First-principles data

WC run on InGaSb2 in C222 finished: density of states within about 0.4 eV of the Fermi energy = 0.423 states/eV per atom
LDA run on ScCu9Al2 in C2/m finished: density of states within about 0.4 eV of the Fermi energy = 0.462 states/eV per atom
r²SCAN run on BaSrPd2Ga2 in P-3m1 finished: density of states within about 0.4 eV of the Fermi energy = 0.699 states/eV per atom
optB88-vdW run on SrMg6Zn4 in P-6m2 finished: density of states within about 0.4 eV of the Fermi energy = 0.375 states/eV per atom
rev-vdW-DF2 run on TiAu2Sn in P4/mmm finished: density of states within about 0.4 eV of the Fermi energy = 0.711 states/eV per atom
HSE12 run on La8Ir3PdAu4 in R-3m, neutral Pd-on-Au antisite (site 1 of 2), 32-atom cell finished: density of states within about 0.4 eV of the Fermi energy = 0.461 states/eV per atom
r²SCAN run on MoN in P3m1, Ir substituting for Mo, 1 in 18 finished: density of states within about 0.4 eV of the Fermi energy = 0.487 states/eV per atom
LDA (VWN) run on HfTiZr2O2 in Pm finished: density of states within about 0.4 eV of the Fermi energy = 0.406 states/eV per atom